Computed values

* rhombohedral GeO3Zr (#160): vdW-DF-cx volume 14 Å³/atom
* KPN2 (Fd-3m): hybrid DFT (HSE06) density 3.215 g/cm³, mean distance to the nearest neighbour 1.969 Å, lattice constant a 7.401 Å, mean distance from the P site to its 4 nearest neighbours 1.602 Å
* rhombohedral Co8TaY3 (#160): PBEsol+DMFT computed band gap 0.0 eV
* monoclinic InO4Ru (#14), (001) plane strained biaxially by -1.5%: DFT (PBEsol) net magnetic moment 0.1 μB/atom
* tetragonal CuHfPd (#107): hybrid DFT (HSE06) volume 16 Å³/atom
* TiCo4Al3 (I4/mmm), at 9 GPa: MGGAC density of states within about 0.2 eV of the Fermi level 0.468 states/eV per atom, spin polarisation near the Fermi level 69.82 %, largest spin moment on one atom 0.533 μB
* hexagonal AlSe (aluminum monoselenide) (#186): PET-OMat-S+D3(BJ) (machine-learned potential) elastic constant C44 9.17 GPa, Poisson's ratio (Hill average) 0.239
* rhombohedral Ag2BiI6In (#146): mBEEF (remark: doubtful) mean electron effective mass 0.42 m_e